First-principles data

LAK on r2SCAN geometries run on amorphous Ga-Zn oxide (Ga:Zn = 5:1), Ga atom (bonded to 4 O; 2.93 Å from the defect) at an O vacancy holding one H (charge +1; as H on metal; the missing O was bonded to 3 Ga; nearest metals Ga at 1.6 Å, Ga at 2.0 Å, Ga at 3.0 Å, Ga at 3.1 Å and Zn at 3.3 Å) (remark: such values missed their lab check; a learned potential made the glass; includes a lasting rearrangement of the glass) finished: ⁷¹Ga QCC (C_Q) = -18.0 MHz
HSE06 on r2SCAN geometries run on a-In-Ga-O (cation ratio In:Ga = 1:5), Ga atom (bonded to 5 O; 3.48 Å from the defect) at interstitial H (charge -1; as H on metal; nearest metals Ga at 1.6 Å, In at 2.1 Å, Ga at 3.0 Å, Ga at 3.0 Å and Ga at 3.3 Å) (remark: such values missed their lab check; a learned potential made the glass; usually not the lowest form at this charge) finished: ⁷¹Ga QCC (C_Q) = -15.8 MHz
LAK on r2SCAN geometries run on a-Ga-Zn-O (cation ratio Ga:Zn = 2:1), Ga atom (with a share of the trapped electrons; neighbours O at 1.93, 1.94 and 1.96 Å; nearest metal Ga at 2.58 Å; 3.93 Å from the defect) at interstitial H (charge -1; as a hydroxyl; nearest metals Ga at 2.5 Å, Zn at 2.5 Å, Zn at 2.5 Å, Ga at 3.0 Å and Ga at 3.0 Å) (remark: such values missed their lab check; a learned potential made the glass; metals trap two of the electrons; includes a lasting rearrangement of the glass) finished: ⁷¹Ga QCC (C_Q) = -29.2 MHz, asymmetry parameter of the nuclear quadrupole interaction = 0.30
HSE06 on r2SCAN geometries run on a-InGaZnO (In:Ga:Zn = 1:4:1), Ga atom (bonded to 4 O; 3.19 Å from the defect) at an O vacancy (charge 0; the missing O was bonded to 1 In and 3 Ga; nearest metals Ga at 1.5 Å, Ga at 2.0 Å, Ga at 2.4 Å, In at 2.5 Å and Ga at 3.2 Å) (remark: such values missed their lab check; a learned potential made the glass) finished: ⁷¹Ga QCC (C_Q) = 17.1 MHz